Simulation summary

Crystal	Space group	System	Functional	Remark	Result
Y6FeBi2(11-20) surface	P-62m	-	RPBE	-	adsorption energy of H by RPBE -0.93 eV; adsorption energy of CH3 by RPBE 0.07 eV; adsorption energy of H less that of CH3 by RPBE -1.00 eV
β-zirconium monosilicide(111) surface	-	-	RPBE	-	adsorption energy of H by RPBE -0.20 eV; adsorption energy of OH by RPBE -0.886 eV; adsorption energy of H less that of OH by RPBE 0.69 eV
B4 magnesium selenide(10-10) surface	-	-	RPBE	-	adsorption energy of H by RPBE 1.85 eV
chalcopyrite magnesium germanium phosphide	-	-	RPBE	−0.44 eV on another face	adsorption energy of H by RPBE -0.12 eV
mitrofanovite Pt3Te4(0001) surface	R-3m	-	RPBE	-	adsorption energy of H by RPBE 0.52 eV; adsorption energy of OOH by RPBE 4.291 eV; adsorption energy of H less that of OOH by RPBE -3.77 eV
CeNiGe	P63/mmc	(10-12) surface	RPBE	-	adsorption energy of H by RPBE -0.497 eV; adsorption energy of CO by RPBE -1.41 eV; adsorption energy of H less that of CO by RPBE 0.91 eV
LuPtSi	Pnma	(101) surface	RPBE	-	adsorption energy of H by RPBE -0.38 eV; adsorption energy of S by RPBE -1.97 eV; adsorption energy of H less that of S by RPBE 1.59 eV
Fe2(CH4N2S)2(NO)4(S2O3)	P-1	(010) surface	RPBE	-	adsorption energy of H by RPBE 0.50 eV
Fe13Ga3(100) surface	Pm-3m	slab: large	RPBE	-	adsorption energy of H by RPBE -0.31 eV; adsorption energy of S by RPBE -2.48 eV; adsorption energy of H less that of S by RPBE 2.17 eV
LaNi2AsN(112) surface	Cmcm	-	RPBE	-	adsorption energy of H by RPBE -0.40 eV
Zr5As2Te4	R-3m	(0001) surface	RPBE	-	adsorption energy of H by RPBE 0.89 eV; adsorption energy of OH by RPBE 1.79 eV; adsorption energy of H less that of OH by RPBE -0.89 eV
NbGaGe(110) surface	Fdd2	-	RPBE	-	adsorption energy of H by RPBE -0.30 eV; adsorption energy of N by RPBE -0.88 eV; adsorption energy of H less that of N by RPBE 0.59 eV
CsCl-type ScCo(110) surface	-	-	RPBE	-	adsorption energy of H by RPBE -0.88 eV; adsorption energy of OH by RPBE -1.77 eV; adsorption energy of H less that of OH by RPBE 0.89 eV
Mg2MnPd5(201) surface	Pbam	-	RPBE	-	adsorption energy of H by RPBE -0.41 eV
Hf3N(11-23) surface	R-3c	-	RPBE	-	adsorption energy of H by RPBE -1.189 eV
YMgZn	P-62m	-	RPBE	-	adsorption energy of H by RPBE -0.78 eV